DFT results

[a mean-field microkinetic model on RPBE//rev-vdW-DF2 (worse than guessing on published processes)] thermal ALD of NbSi2 on Si-terminated NbSi2(10-12) from NbH3Cp2, then Si2H6, doses: 10 Pa for 2 s then 100 Pa for 10 s, with 5 s purges (remark: this model missed its lab check; the model has no sink for the precursor's carbon, so any that stays limits growth; saturation is unsure, as dense layers rebuild the surface; no growth of NbSi2; that may be false, as this functional puts deposition too far uphill): net Nb growth per cycle (400 °C) = 0.00 atoms/nm², net Si growth per cycle (400 °C) = 0.00 atoms/nm²